Calculated properties

Compound & Space group & Case & Functional & Remark & Activation energy for vacancy-mediated diffusion at equilibrium, referenced to the most stable site [eV] \\
\hline
Os (osmium) & P6$_3$/mmc, no. 194 & lithium impurity atoms dissolved & PBEsol on r²SCAN geometries & the same calculation in r2SCAN missed its lab check on differences between solutes & 6.07 \\